Crystal	Method	Remark	Activation barrier from the adsorbed reactant [eV]
breakdown of NH2NH already adsorbed on ruthenium (10-11) into NH2* and NH*	rev-vdW-DF2	this method missed its lab check	0.52
the reaction MoH2(Cp)* → MoH(Cp)* + H* on Mo(321)	optB88-vdW//rev-vdW-DF2	the same calculation in rev-vdW-DF2 missed its lab check; the barrier may be far too high, as the path may not begin at the reactant's lowest pose	0.24